DFT results

At the PBEsol level, wurtzite Al0.75Sc0.25N with Mg on 8.33% of the cation sites and Zr on 8.33% of the cation sites (stress-free, one quasi-random Al28Sc12Zr4Mg4N48 cell, single domain) (remark: the same calculation in r2SCAN+rVV10 missed its lab check) shows a piezoelectric charge constant d33 of 44.1 pm/V, a piezoelectric charge constant d31 of -15.6 pm/V, a piezoelectric charge constant d15 of -2.7 pm/V and an effective d33,f of a film clamped by its substrate, along c of 18.74 pm/V.
At the r2SCAN level, w-GaN:In with In at 50% of cation sites (zero external stress, random alloy modelled by one Ga$_{24}$In$_{24}$N$_{48}$ SQS, no domain walls) (remark: the same calculation in r2SCAN+rVV10 missed its lab check) shows a piezoelectric charge constant d33 of 5.1 pm/V, a piezoelectric charge constant d31 of -2.5 pm/V, a piezoelectric charge constant d15 of -5.0 pm/V and an effective d33,f of a film clamped by its substrate, along c of 3.45 pm/V.
According to PBEsol, Si-doped polar orthorhombic Hf$_{0.5}$Zr$_{0.5}$O$_{2}$ (Pca2₁) with Si on 3.12% of cation sites (unstressed, one Zr$_{16}$Hf$_{15}$SiO$_{64}$ special quasi-random structure, single-domain, long axis labelled 1, positive 3 along the polarization relative to the fluorite parent phase) (remark: not checked against measurements) has a piezoelectric charge constant d33 of -1.7 pm/V, a piezoelectric charge constant d31 of -2.4 pm/V, a piezoelectric charge constant d32 of -2.5 pm/V, a piezoelectric charge constant d15 of -2.1 pm/V, a piezoelectric charge constant d24 of 9.2 pm/V and an effective d33,f of a film clamped by its substrate, along c of -3.40 pm/V.
At the LDA level, wurtzite AlN with Mg on 25% of the cation sites and W on 8.33% of the cation sites (stress-free, one quasi-random Al32Mg12W4N48 cell, single domain) (remark: the same calculation in r2SCAN+rVV10 missed its lab check; the gap is narrow, which makes responses unsure) shows a piezoelectric charge constant d33 of 13.6 pm/V, a piezoelectric charge constant d31 of -5.0 pm/V, a piezoelectric charge constant d15 of -3.7 pm/V and an effective d33,f of a film clamped by its substrate, along c of 8.93 pm/V.
At the r2SCAN+rVV10 level, wurtzite-type ZnO containing Si at 2.08% of cation sites and charge-balancing cation vacancies at 2.08% of cation sites (zero external stress, random alloy modelled by one Zn$_{46}$SiO$_{48}$ SQS, no domain walls) (remark: this method missed its lab check) shows a piezoelectric charge constant d33 of 13.0 pm/V, a piezoelectric charge constant d31 of -6.5 pm/V, a piezoelectric charge constant d15 of -14.7 pm/V and an effective d33,f of a film clamped by its substrate, along c of 6.24 pm/V.
According to PBEsol, C-doped polar orthorhombic HfO$_{2}$ (Pca2₁) with C on 3.12% of cation sites (unstressed, one Hf$_{31}$CO$_{64}$ special quasi-random structure, single-domain, long axis labelled 1, positive 3 along the polarization relative to the fluorite parent phase) (remark: not checked against measurements) has a piezoelectric charge constant d33 of -1.2 pm/V, a piezoelectric charge constant d31 of -2.7 pm/V, a piezoelectric charge constant d32 of -1.9 pm/V, a piezoelectric charge constant d15 of -2.6 pm/V, a piezoelectric charge constant d24 of 6.8 pm/V and an effective d33,f of a film clamped by its substrate, along c of -2.67 pm/V.
At the LDA level, Li and Hf co-doped wurtzite GaN (12.5% and 25% of cation sites, respectively) (zero external stress, random alloy modelled by one Ga$_{30}$Hf$_{12}$Li$_{6}$N$_{48}$ SQS, no domain walls) (remark: the same calculation in r2SCAN+rVV10 missed its lab check) shows a piezoelectric charge constant d33 of 30.6 pm/V, a piezoelectric charge constant d31 of -10.4 pm/V, a piezoelectric charge constant d15 of -2.9 pm/V and an effective d33,f of a film clamped by its substrate, along c of 17.05 pm/V.
At the HSE06 level, Hf$_{0.5}$Zr$_{0.5}$O$_{2}$ (polar orthorhombic, Pca2_1) co-doped with Gd on 3.12% and Sc on 3.12% of cation sites, with charge-compensating vacancies on 1.56% of the O sublattice (unstressed, one Hf$_{15}$Zr$_{15}$GdScO$_{63}$ special quasi-random structure, single-domain, long axis labelled 1, positive 3 along the polarization relative to the fluorite parent phase) (remark: not checked against measurements) shows a piezoelectric charge constant d33 of -1.5 pm/V, a piezoelectric charge constant d31 of -3.1 pm/V, a piezoelectric charge constant d32 of -2.4 pm/V, a piezoelectric charge constant d15 of -3.0 pm/V, a piezoelectric charge constant d24 of 6.3 pm/V and an effective d33,f of a film clamped by its substrate, along c of -3.06 pm/V.
According to r2SCAN+rVV10, wurtzite GaN with Mg on 2.08% of the cation sites and O on 2.08% of the anion sites (zero external stress, random alloy modelled by one Ga$_{47}$MgN$_{47}$O SQS, no domain walls) (remark: this method missed its lab check) has a piezoelectric charge constant d33 of 2.8 pm/V, a piezoelectric charge constant d31 of -1.5 pm/V, a piezoelectric charge constant d15 of -3.3 pm/V and an effective d33,f of a film clamped by its substrate, along c of 2.07 pm/V.
At the HSE06 level, polar orthorhombic (Pca21) ZrO2 with Cr on 18.8% of the cation sites and compensating vacancies on 4.69% of the O sites (stress-free, one quasi-random Zr26Cr6O61 cell, single domain, axis 1 the long one and 3 along the polarization as counted from fluorite) (remark: not checked against measurements; the polar phase is strongly distorted) shows a piezoelectric charge constant d33 of -7.9 pm/V, a piezoelectric charge constant d31 of -4.0 pm/V, a piezoelectric charge constant d32 of -2.0 pm/V, a piezoelectric charge constant d15 of -2.8 pm/V, a piezoelectric charge constant d24 of 2.0 pm/V and an effective d33,f of a film clamped by its substrate, along c of -8.50 pm/V.
According to r2SCAN+rVV10, w-AlN:Cr with Cr at 4.17% of cation sites (zero external stress, random alloy modelled by one Al$_{46}$Cr$_{2}$N$_{48}$ SQS, no domain walls) (remark: this method missed its lab check) has a piezoelectric charge constant d33 of 6.1 pm/V, a piezoelectric charge constant d31 of -2.4 pm/V, a piezoelectric charge constant d15 of -2.2 pm/V and an effective d33,f of a film clamped by its substrate, along c of 4.55 pm/V.
At the LDA level, polar orthorhombic (Pca21) HfO2 with Sc on 6.25% of the cation sites and F on 3.12% of the anion sites (stress-free, one quasi-random Hf30Sc2O62F2 cell, single domain, axis 1 the long one and 3 along the polarization as counted from fluorite) (remark: not checked against measurements) shows a piezoelectric charge constant d33 of -2.3 pm/V, a piezoelectric charge constant d31 of -1.5 pm/V, a piezoelectric charge constant d32 of -1.9 pm/V, a piezoelectric charge constant d15 of -1.8 pm/V, a piezoelectric charge constant d24 of 6.8 pm/V and an effective d33,f of a film clamped by its substrate, along c of -3.42 pm/V.
At the r2SCAN+rVV10 level, Zn and Zr co-doped wurtzite GaN (4.17% and 4.17% of cation sites, respectively) (zero external stress, random alloy modelled by one Ga$_{44}$Zn$_{2}$Zr$_{2}$N$_{48}$ SQS, no domain walls) (remark: this method missed its lab check) shows a piezoelectric charge constant d33 of 3.4 pm/V, a piezoelectric charge constant d31 of -1.7 pm/V, a piezoelectric charge constant d15 of -3.4 pm/V and an effective d33,f of a film clamped by its substrate, along c of 2.47 pm/V.
According to r2SCAN+rVV10, ZrO$_{2}$ in the polar orthorhombic Pca2_1 structure with Sc replacing 6.25% of the cations and O vacancies on 1.56% (compensating) and 3.12% (uncompensated) of the O sites (unstressed, one Zr$_{30}$Sc$_{2}$O$_{61}$ special quasi-random structure, single-domain, long axis labelled 1, positive 3 along the polarization relative to the fluorite parent phase) (remark: not checked against measurements) has a piezoelectric charge constant d33 of -4.0 pm/V, a piezoelectric charge constant d31 of -1.3 pm/V, a piezoelectric charge constant d32 of -2.8 pm/V, a piezoelectric charge constant d15 of -2.1 pm/V, a piezoelectric charge constant d24 of 8.9 pm/V and an effective d33,f of a film clamped by its substrate, along c of -5.39 pm/V.
According to HSE06, wurtzite-phase AlN in which 12.5% of the cations are replaced by magnesium and 12.5% by zirconium, with every second basal cation layer left undoped (Al$_{36}$Mg$_{6}$Zr$_{6}$N$_{48}$ supercell, zero stress, monodomain) (remark: the same calculation in r2SCAN+rVV10 missed its lab check) has a piezoelectric charge constant d33 of 9.5 pm/V, a piezoelectric charge constant d31 of -3.7 pm/V, a piezoelectric charge constant d15 of -3.8 pm/V and an effective d33,f of a film clamped by its substrate, along c of 6.37 pm/V.
At the r2SCAN+rVV10 level, wurtzite AlN with In on 41.7% of the cation sites (stress-free, one quasi-random Al28In20N48 cell, single domain) (remark: this method missed its lab check) shows a piezoelectric charge constant d33 of 5.8 pm/V, a piezoelectric charge constant d31 of -2.8 pm/V, a piezoelectric charge constant d15 of -4.9 pm/V and an effective d33,f of a film clamped by its substrate, along c of 4.03 pm/V.
At the LDA level, w-ZnO:Be with Be at 41.7% of cation sites (zero external stress, random alloy modelled by one Zn$_{28}$Be$_{20}$O$_{48}$ SQS, no domain walls) (remark: the same calculation in r2SCAN+rVV10 missed its lab check) shows a piezoelectric charge constant d33 of 5.6 pm/V, a piezoelectric charge constant d31 of -3.0 pm/V, a piezoelectric charge constant d15 of -6.4 pm/V and an effective d33,f of a film clamped by its substrate, along c of 3.09 pm/V.
According to PBEsol, 6.25 cat% Y-doped polar orthorhombic HfO$_{2}$ (Pca21) with charge-compensating vacancies on 1.56% of the oxygen sites and dopants sequentially filling neighboring cation layers perpendicular to the c axis (stress-free Hf$_{30}$Y$_{2}$O$_{63}$ cell, monodomain, 1 = long axis, 3 = polarization direction with fluorite as the nonpolar reference) (remark: not checked against measurements) has a piezoelectric charge constant d33 of -2.1 pm/V, a piezoelectric charge constant d31 of -2.0 pm/V, a piezoelectric charge constant d32 of -2.2 pm/V, a piezoelectric charge constant d15 of -2.0 pm/V, a piezoelectric charge constant d24 of 7.8 pm/V and an effective d33,f of a film clamped by its substrate, along c of -3.44 pm/V.
At the LDA level, beryllium-doped HfO$_{2}$ in the polar Pca2_1 phase, Be on 6.25% of cation sites with compensating V_O on 3.12% of O sites (unstressed, one Hf$_{30}$Be$_{2}$O$_{62}$ special quasi-random structure, single-domain, long axis labelled 1, positive 3 along the polarization relative to the fluorite parent phase) (remark: not checked against measurements) shows a piezoelectric charge constant d33 of -2.0 pm/V, a piezoelectric charge constant d31 of -1.3 pm/V, a piezoelectric charge constant d32 of -1.7 pm/V, a piezoelectric charge constant d15 of 0.8 pm/V, a piezoelectric charge constant d24 of 10.3 pm/V and an effective d33,f of a film clamped by its substrate, along c of -3.05 pm/V.
At the LDA level, polar orthorhombic (Pca21) Hf0.5Zr0.5O2 with Y on 12.5% of the cation sites and Ta on 12.5% of the cation sites (stress-free, one quasi-random Hf12Zr12Y4Ta4O64 cell, single domain, axis 1 the long one and 3 along the polarization as counted from fluorite) (remark: not checked against measurements) shows a piezoelectric charge constant d33 of -3.4 pm/V, a piezoelectric charge constant d31 of -1.6 pm/V, a piezoelectric charge constant d32 of -2.1 pm/V, a piezoelectric charge constant d15 of -1.9 pm/V, a piezoelectric charge constant d24 of 8.8 pm/V and an effective d33,f of a film clamped by its substrate, along c of -4.72 pm/V.
According to PBEsol, Ga and Y co-doped wurtzite AlN (16.7% and 16.7% of cation sites, respectively) (zero external stress, random alloy modelled by one Al$_{32}$Ga$_{8}$Y$_{8}$N$_{48}$ SQS, no domain walls) (remark: the same calculation in r2SCAN+rVV10 missed its lab check) has a piezoelectric charge constant d33 of 10.1 pm/V, a piezoelectric charge constant d31 of -4.3 pm/V, a piezoelectric charge constant d15 of -4.8 pm/V and an effective d33,f of a film clamped by its substrate, along c of 6.49 pm/V.
According to r2SCAN+rVV10, w-GaN:Sc with Sc at 4.17% of cation sites (zero external stress, random alloy modelled by one Ga$_{46}$Sc$_{2}$N$_{48}$ SQS, no domain walls) (remark: this method missed its lab check) has a piezoelectric charge constant d33 of 3.2 pm/V, a piezoelectric charge constant d31 of -1.6 pm/V, a piezoelectric charge constant d15 of -3.3 pm/V and an effective d33,f of a film clamped by its substrate, along c of 2.30 pm/V.
At the HSE06 level, Hf$_{0.5}$Zr$_{0.5}$O$_{2}$ (polar orthorhombic, Pca2_1) co-doped with Gd on 6.25% and Ce on 3.12% of cation sites, with charge-compensating vacancies on 1.56% of the O sublattice (unstressed, one Zr$_{15}$Hf$_{14}$Gd$_{2}$CeO$_{63}$ special quasi-random structure, single-domain, long axis labelled 1, positive 3 along the polarization relative to the fluorite parent phase) (remark: not checked against measurements) shows a piezoelectric charge constant d33 of -1.5 pm/V, a piezoelectric charge constant d31 of -3.2 pm/V, a piezoelectric charge constant d32 of -2.2 pm/V, a piezoelectric charge constant d15 of -2.9 pm/V, a piezoelectric charge constant d24 of 7.0 pm/V and an effective d33,f of a film clamped by its substrate, along c of -3.11 pm/V.
According to PBEsol, w-ZnO:Cd with Cd at 4.17% of cation sites (zero external stress, random alloy modelled by one Zn$_{46}$Cd$_{2}$O$_{48}$ SQS, no domain walls) (remark: the same calculation in r2SCAN+rVV10 missed its lab check) has a piezoelectric charge constant d33 of 12.4 pm/V, a piezoelectric charge constant d31 of -6.2 pm/V, a piezoelectric charge constant d15 of -14.4 pm/V and an effective d33,f of a film clamped by its substrate, along c of 5.98 pm/V.